Within DFT-r2SCAN, Y2Ni3CuGe4 (P-4m2, no. 115) is found to have a ΔH_f of -0.68 eV/atom.

Within DFT-r2SCAN, Ca2Au7Ge2 (C2/m, no. 12) is found to have a ΔH_f of -0.38 eV/atom.

Within r²SCAN+rVV10, Rb2NiPt2S4 (Fmmm, no. 69) is found to have a ΔH_f of -0.85 eV/atom.

Nb2Ru3Sn (Cmmm, no. 65) was studied in DFT-r2SCAN, where its ΔH_f equals -0.23 eV/atom.

La2PdCu2 (C2/m, no. 12) was studied in DFT-r2SCAN, where its ΔH_f equals -0.41 eV/atom.

Within r²SCAN+U, Rb4AgNp3O12 (Im-3m) is found to have a ΔH_f of -2.48 eV/atom.

Tl3MnO6 (R-3, no. 148) was studied in DFT-r2SCAN, where its ΔH_f equals -1.09 eV/atom.

Y5S4 (R-3m, no. 166) was studied in DFT-r2SCAN, where its ΔH_f equals -2.00 eV/atom.

Y4Mo2Ga3C3 (C2/c) was studied in DFT-r2SCAN, where its ΔH_f equals -0.55 eV/atom.

Fe2GaO4 (C2/c) was studied in r²SCAN+U, where its ΔH_f equals -1.81 eV/atom.

Within DFT-r2SCAN, Sr2MgCu3Sb4 (P-4m2) is found to have a ΔH_f of -0.58 eV/atom.

Within DFT-r2SCAN, LiAgIrF6 (C2/c, no. 15) is found to have a ΔH_f of -1.93 eV/atom.

Within DFT-r2SCAN, BaSn2 (I41/amd, no. 141) is found to have a ΔH_f of -0.63 eV/atom.

LiSr2Si3 (Fddd, no. 70) was studied in DFT-r2SCAN, where its ΔH_f equals -0.51 eV/atom.

Mg2MnIrO6 (R3, no. 146) was studied in r²SCAN+U, where its ΔH_f equals -2.04 eV/atom.

Na2Sr3PaS6 (C2/m, no. 12) was studied in r²SCAN+rVV10, where its ΔH_f equals -2.10 eV/atom.

Cs2MoI5Br (I4mm, no. 107) was studied in r²SCAN+U+rVV10, where its ΔH_f equals -1.07 eV/atom.

Zr2Pt2InSb (I-42d) was studied in DFT-r2SCAN, where its ΔH_f equals -1.11 eV/atom.

Li3PmHo2S6 (C2/m, no. 12) was studied in DFT-r2SCAN, where its ΔH_f equals -2.11 eV/atom.

Ti3Ta4W2 (P-1, no. 2) was studied in DFT-r2SCAN, where its ΔH_f equals 0.00 eV/atom.

Within DFT-r2SCAN, Li2ScGaCl6 (R3, no. 146) is found to have a ΔH_f of -1.93 eV/atom.

Mg16Al13 (R3m, no. 160) was studied in DFT-r2SCAN, where its ΔH_f equals -0.01 eV/atom.

Within DFT-r2SCAN, NiPd8Pt2 (C2/m) is found to have a ΔH_f of -0.02 eV/atom.

Within DFT-r2SCAN, Zn5Ga4 (I4/mmm, no. 139) is found to have a ΔH_f of 0.11 eV/atom.